First-principles data

Formula, Space group, System, Method, Remark, Result, lab value
VMoAs₄ (vanadium molybdenum arsenide), #8, "P substitutional on As (next to 3 As, 2 Mo and 1 V), 1 in 24", DFT-PBEsol, -, density of states within about 0.4 eV of the Fermi energy 0.443 states/eV per atom, -
ZrMnGe2, P4/nmm, -, DFT-PBEsol, -, elastic constant C13 90.82 GPa; elastic constant C33 189.9 GPa; elastic constant C44 107.5 GPa; maximum local spin moment 2.095 μ_B; Voigt-Reuss-Hill Poisson ratio ν_VRH 0.239; polycrystalline longitudinal sound velocity 5.761 km/s, -
ZrTi₂MoN₂ (zirconium titanium molybdenum nitride), #10, "C substitutional on N (next to 4 Ti and 2 Zr), 1 in 8", DFT-HSE06, -, density of states within about 0.4 eV of the Fermi energy 0.320 states/eV per atom, -
Hf-Rh-In compound Hf₃Rh₂In₃, #189, "Ir substitutional on Rh, 1 in 6", vdW-DF-cx, -, density of states within about 0.4 eV of the Fermi energy 0.471 states/eV per atom, -
BiBaSbB₂O₇, #146, -, DFT-r2SCAN, -, mh* (harmonic average over directions) 1.260 m0, -
NaAg₂Cl₃ (sodium silver chloride), #139, "(001) surface, 16.4 Å film", r²SCAN+rVV10, -, valence band maximum below the vacuum level 5.78 eV, -
silicon monosulfide, -, freestanding sheet, HSEsol, -, valence band maximum below the vacuum level 5.53 eV, -
PtHfS₂Se₂, #156, "Te substitutional on Se (next to 3 Pt), 1 in 8", HSE06+D3(BJ), -, calculated largest Eg near the Fermi energy 0.400 eV; calculated energy gap between occupied and unoccupied states 0.400 eV, -
K₂LiSb (potassium lithium antimonide), #63, -, DFT-r2SCAN, -, cell parameter a 10.54 angstrom; lattice parameter b 8.638 angstrom; unit-cell edge length c 6.265 angstrom, -
potassium hexafluoronickelate(IV), #225, "(110) surface, 11.4 Å film", DFT (LDA), -, specific surface energy 0.39 J m-2, -
K₃OBr(100), #127, 7.3 Å film, DFT-HSE06, -, valence band maximum below the vacuum level 2.89 eV, -
Ba2CuTeO6, I4/mmm, "Se substituting for Te, 1 in 4", MACE-MPA-0 (machine-learned potential), -, ΔE_sub 2.41 eV, -
Sr₄N₂BrI, #166, "neutral Sr monovacancy (site 2 of 2), 32-atom cell", DFT-r2SCAN, -, mean outward relaxation of the nearest neighbours around the defect 0.237 angstrom; largest displacement magnitude among host-lattice atoms 0.238 angstrom, -
ScNiCu, Cmcm, "(100) surface, 5.9 Å film", HSEsol, -, calculated Eg 0.00 eV, -
SrMgIn3, I-4m2, "Ag substituting for In (5-fold site), 1 in 15", SCAN+rVV10, -, density of states within about 0.4 eV of the Fermi energy 0.295 states/eV per atom, -
Ru-Al compound RuAl₂, #70, "Be substitutional on Al, 1 in 32", BEEF-vdW, doubtful: it includes the strain energy of another functional's geometry, ΔE_sub 0.96 eV, -
LaRhGe (lanthanum rhodium germanide), #194, "(112̄0) surface, 8.5 Å film", DFT-r2SCAN, -, work function Φ 3.83 eV, -
PdGeSe₄, -, "neutral Se monovacancy (next to 2 Ge and 1 Pd) in a sheet, 36-atom cell, from the pure elements", SevenNet-0 (machine-learned potential), -, E_f -0.31 eV, -
alpha-Sn, Fd-3m, "(311) surface, 7.9 Å film, hydrogen-capped", r²SCAN+rVV10, -, calculated Eg 1.21 eV, "bulk Sn (α (gray tin), Fd-3m): band gap = 0.0 eV (zero-gap)"
Sn3Si4Ge7, Imm2, "Pb substituting for Si (site 4 of 4), 1 in 8", DFT-r2SCAN, -, calculated energy gap between occupied and unoccupied states 0.172 eV, -
Ir-Rh compound Ir₂Rh₃, #2, "neutral Rh monovacancy (site 3 of 3), 30-atom cell, Rh-rich", DFT-HSE06, doubtful: it includes the strain energy of another functional's geometry, E_f 2.09 eV, -
Sr₂RuH₆ (strontium ruthenium hydride), #225, "(111) surface, 13.0 Å film", r²SCAN+SOC, -, specific surface energy 0.54 J m-2, -
AgLiCdSiSe4, I-4, -, DFT-HSE06, -, median optical transition energy 6.506 eV, -
BaPb3Ca4Te8, I4/mmm, -, DFT-HSE06, -, mass density 5.772 g/cm³; average nearest-neighbor distance 3.236 angstrom; cell parameter a 9.241 angstrom; unit-cell edge length c 13.07 angstrom; average distance d_avg from Ba to the 6 nearest atoms 3.350 angstrom; average distance d_avg from Pb to the 6 nearest atoms 3.240 angstrom, -
SrHN(001), #63, 13.6 Å film, HISS, doubtful: it includes the strain energy of another functional's geometry, specific surface energy 0.34 J m-2, -
Pb₂SeTe(101), #129, 8.4 Å film, vdW-DF-cx, -, valence band maximum below the vacuum level 4.43 eV, -
Rh-Ni-Cu-Ga compound RhNiCuGa, #216, "(110) surface, 8.2 Å film", optB88-vdW, doubtful: it includes the strain energy of another functional's geometry, specific surface energy 1.89 J m-2, -
SrLaAuSTe2, Cmcm, "Na substituting for Sr, 1 in 6", SevenNet-0 (machine-learned potential), -, ΔE_sub 1.73 eV, -
Fe-Pt-Ni compound Fe₂Pt₃Ni₃, #47, "neutral Pt-on-Ni antisite defect (site 3 of 3), 32-atom cell, from the pure elements", PET-OMat-S (machine-learned potential), -, E_f 0.16 eV, -
AlIn₄P₃Sb₂, #119, "Ti substitutional on In (next to 4 P), 1 in 12", PET-OMat-S (machine-learned potential), -, ΔE_sub -0.22 eV, -
BaRh₂Si₂ (barium rhodium silicide), #14, "(010) surface, 13.3 Å film", DFT-PBEsol, -, density of states within about 0.2 eV of the Fermi energy 0.428 states/eV per atom, -
Ir-Rh-Ti-Al compound Ir₆Rh₆Ti₃Al, #42, -, DFT-r2SCAN, -, average distance d_avg from Ti to the 12 nearest atoms 2.711 angstrom, -